DFT results

Calculations on BeMoSiO6 (P1) with r2SCAN meta-GGA yield a compression modulus of 46 GPa.
Calculations on ordered In0.5Al0.5As (#33) with r2SCAN+rVV10 yield a compression modulus of 69 GPa.
Calculations on Zn4Ge5As6Po (#216) with r2SCAN meta-GGA yield a compression modulus of 64 GPa.
Calculations on Sc3Zr3Si2P4S24Cl (#1) with r2SCAN+rVV10 yield a compression modulus of 17 GPa.
With DFT (PBEsol), we obtain for W2Mo2Mn3 (#191) a compression modulus of 308 GPa.
Calculations on ZrNiSi (#62) with r2SCAN meta-GGA yield a compression modulus of 173 GPa.
With r2SCAN+rVV10, we obtain for AuZn2In (#59) a compression modulus of 88 GPa.
With r2SCAN meta-GGA, we obtain for Cs2KMnH6 (#139) a compression modulus of 20 GPa.
Calculations on alpha-NiMoO4 with r2SCAN+U yield a compression modulus of 138 GPa.
With r2SCAN+U, we obtain for CuHfO3 (#186) a compression modulus of 184 GPa.
With r2SCAN meta-GGA, we obtain for FeGaN2 (#122) a compression modulus of 185 GPa.
With r2SCAN meta-GGA, we obtain for CsRe4O12 (Im-3m) a compression modulus of 245 GPa.
Calculations on Ti2MnFeRu4 (#123) with r2SCAN meta-GGA yield a compression modulus of 221 GPa.
Calculations on Nb12MnIr3 (#202) with r2SCAN meta-GGA yield a compression modulus of 210 GPa.
With r2SCAN meta-GGA, we obtain for YCrCoSi2 (P4/nmm) a compression modulus of 126 GPa.
Calculations on MnFe6Ga6 (Immm) with r2SCAN meta-GGA yield a compression modulus of 130 GPa.
With r2SCAN meta-GGA, we obtain for Mn3RhH (#194) a compression modulus of 112 GPa.
Calculations on CaMnGe (#129) with r2SCAN meta-GGA yield a compression modulus of 57 GPa.
Calculations on FeBe3 (#221) with r2SCAN meta-GGA yield a compression modulus of 154 GPa.
Calculations on LaFeSiH (#129) with DFT (PBEsol) yield a compression modulus of 93 GPa.
With r2SCAN meta-GGA, we obtain for Ba3In4O9 (#155) a compression modulus of 121 GPa.
Calculations on Ca2TiVN4 (#11) with r2SCAN meta-GGA yield a compression modulus of 136 GPa.
Calculations on L12 TaCo3 with r2SCAN meta-GGA yield a compression modulus of 251 GPa.
Calculations on Cr2FeP3 (#62) with DFT (PBEsol) yield a compression modulus of 213 GPa.